Within HISS+SOC, a slab model of the (010) surface of CuAl2 (~8 Å thick ({110} of the parent cubic lattice), outermost Cu replaced by Ru) (remark: doubtful) is found to have a DOS within ~0.2 eV of EF of 0.258 states/eV per atom.
Sn2VNb4 (R-3m, No. 166) was studied in LDA, where its DOS within ~0.2 eV of EF equals 0.767 states/eV per atom, its degree of spin polarisation around EF equals 31.79 % and its maximum atom-resolved spin moment equals 0.988 μB.
The (110) surface of Ta3In (P4/mmm) (9.6 Å film) was studied in r²SCAN+D3(BJ), where its DOS within ~0.2 eV of EF equals 0.763 states/eV per atom.
The (110) face of AlFeMnMo (F-43m, No. 216) (film thickness 4.1 Å) was studied in PBEsol, where its DOS within ~0.2 eV of EF equals 1.151 states/eV per atom, its degree of spin polarisation around EF equals -17.69 % and its maximum atom-resolved spin moment equals 2.274 μB.
Within r2SCAN, GaSc4C2Sb (P-6m2, No. 187) is found to have a DOS within ~0.2 eV of EF of 0.252 states/eV per atom.
The (0001) face of Sn2Ta (P6422, No. 181) (film thickness 9.8 Å) was studied in PBEsol, where its DOS within ~0.2 eV of EF equals 1.026 states/eV per atom.
ZnAg6Ca2 (P-3m1, No. 164) was studied in PBEsol+D3 (remark: doubtful), where its DOS within ~0.2 eV of EF equals 0.259 states/eV per atom.
Within r2SCAN, the (110) face of Ag3SiTe4 (Pmn21, No. 31) (film thickness 11.3 Å) is found to have a DOS within ~0.2 eV of EF of 0.573 states/eV per atom.
The (110) face of CuRh4Zr5 (P4/mmm, No. 123) (film thickness 4.6 Å) was studied in HSE06, where its DOS within ~0.2 eV of EF equals 0.643 states/eV per atom.
Within GAM, the (10-10) face of In3Pd2PtY3 (P-62m, No. 189) (film thickness 6.6 Å) (remark: doubtful) is found to have a DOS within ~0.2 eV of EF of 0.857 states/eV per atom.
A (10-10) film of Y3NiIn5 (about 13 Å thick (on the ordered crystal's own axes), with Tl for the outermost In) was studied in HISS, where its DOS within ~0.2 eV of EF equals 0.359 states/eV per atom.
The (010) face of RhMnP (Pnma, No. 62) (film thickness 3.6 Å) was studied in PBEsol, where its DOS within ~0.2 eV of EF equals 0.566 states/eV per atom, its degree of spin polarisation around EF equals -32.01 % and its maximum atom-resolved spin moment equals 3.178 μB.
The (100) surface of HfCo4As2 (P42/mnm) (3.5 Å film) was studied in HSE06, where its DOS within ~0.2 eV of EF equals 0.283 states/eV per atom, its degree of spin polarisation around EF equals 23.57 % and its maximum atom-resolved spin moment equals 1.925 μB.
Within MS1, a slab model of the (0001) surface of Pd3Rh2 (~11 Å thick ({111} of the parent cubic lattice), outermost Rh replaced by Ru) is found to have a DOS within ~0.2 eV of EF of 1.336 states/eV per atom.
Within PBEsol, the (100) face of NbZrHf2N4 (I-4m2, No. 119) (film thickness 6.7 Å) is found to have a DOS within ~0.2 eV of EF of 0.436 states/eV per atom.
Within r²SCAN+rVV10, Ni2SnSb (P-6m2) is found to have a DOS within ~0.2 eV of EF of 0.470 states/eV per atom and a ⟨vF⟩ of 6.860 10⁵ m/s.